Computed values

gas-phase reaction In(CH3)2(NH2) + NH3 → In(CH3)(NH2)2 + CH4 / ωB97X-D3(BJ) / entropy of activation at 298 K with respect to the free reactants (singlet channel, 1 bar standard state) -150.3 J/(mol K) / zero-point energy of the singlet transition state relative to the separated reactants -4.7 kJ mol⁻¹
gas-phase reaction MoH2Cp2 + HOSiH2OSiH2OH → MoH(OSiH2OSiH2OH)Cp2 + H2, path: direct proton transfer from the second OH; second reactant: a molecular model of a pair of neighbouring silanols; surface modeled: silica / ωB97X-D3(BJ) / entropy of activation at 298 K with respect to the free reactants (singlet channel, 1 bar standard state) -200.4 J/(mol K) / zero-point energy of the singlet transition state relative to the separated reactants -3.8 kJ mol⁻¹
the gas-phase protolysis WH2Cp2 + (CH3)2NNH2 → WH(CH3N(CH3)NH)Cp2 + H2 / ωB97X-D3(BJ) / entropy of activation at 298 K with respect to the free reactants (singlet channel, 1 bar standard state) -174.6 J/(mol K) / zero-point energy of the singlet transition state relative to the separated reactants -5.7 kJ mol⁻¹
the gas-phase oxidative addition Rh(EtCp)(CO) + CH3OH → RhH(CH3O)(EtCp)(CO) / ωB97X-D3(BJ) / entropy of activation at 298 K with respect to the free reactants (singlet channel, 1 bar standard state) -179.0 J/(mol K) / zero-point energy of the singlet transition state relative to the separated reactants -3.5 kJ mol⁻¹
O-transfer channel of the gas-phase RuCl4 + N2O reaction leading to RuOCl4 + N2 / ωB97X-D3(BJ) (remark: a ground state's spin is unsure; spin-contaminated) / entropy of activation at 298 K with respect to the free reactants (singlet channel, 1 bar standard state) -137.2 J/(mol K) / zero-point energy of the singlet transition state relative to the separated reactants -4.6 kJ mol⁻¹
gas-phase reaction SiCl2I2 + HI → SiClI3 + HCl / ωB97X-D3(BJ) / entropy of activation at 298 K with respect to the free reactants (singlet channel, 1 bar standard state) -150.6 J/(mol K) / zero-point energy of the singlet transition state relative to the separated reactants -0.4 kJ mol⁻¹
gas-phase oxidative addition Ru(Me-amd)2(CO) + N2H4 → Ru(Me-amd)2(NH2)2(CO), Me-amd: N,N'-dimethylacetamidinate / ωB97X-D3(BJ) (remark: spin-contaminated) / entropy of activation at 298 K with respect to the free reactants (singlet channel, 1 bar standard state) -174.9 J/(mol K) / zero-point energy of the singlet transition state relative to the separated reactants -5.3 kJ mol⁻¹
the gas-phase protolysis MoOF4 + (CH3)3CNH2 → MoO((CH3)3CNH)F3 + HF / ωB97X-D3(BJ) / entropy of activation at 298 K with respect to the free reactants (singlet channel, 1 bar standard state) -176.8 J/(mol K) / zero-point energy of the singlet transition state relative to the separated reactants -2.9 kJ mol⁻¹
gas-phase reaction Ta(CH3)2Cl2I + HI → Ta(CH3)Cl2I2 + CH4 / ωB97X-D3(BJ) / entropy of activation at 298 K with respect to the free reactants (singlet channel, 1 bar standard state) -163.8 J/(mol K) / zero-point energy of the singlet transition state relative to the separated reactants 3.2 kJ mol⁻¹
protolytic ligand substitution of IrCl3(g) with HN(CH3)2(g) that produces Ir(N(CH3)2)Cl2(g) and releases HCl(g) / ωB97X-D3(BJ) / Δ‡S at 298 K and 1 bar (triplet path, vs. separated reactants) -167.9 J/(mol K) / ΔE_ZPE (triplet TS minus separated reactants) -10.2 kJ mol⁻¹
gas-phase reaction Ru(Me-amd)3 + H2O → Ru(OH)(Me-amd)2 + HMe-amd, Me-amd: N,N'-dimethylacetamidinato / PBE0-D3(BJ) (remark: not checked against measurements; the saddle lies below the separated products; the barrier from the reactants' complex may be much higher) / entropy change from separated reactants to the transition state of one step (298 K, 1 bar) -147 J/(mol K)
bimolecular oxidative-addition reaction between RhCl(CO)2(g) and HF(g) producing RhHClF(CO)2(g) / ωB97X-D3(BJ) / entropy of activation at 298 K with respect to the free reactants (singlet channel, 1 bar standard state) -139.7 J/(mol K) / zero-point energy of the singlet transition state relative to the separated reactants -2.8 kJ mol⁻¹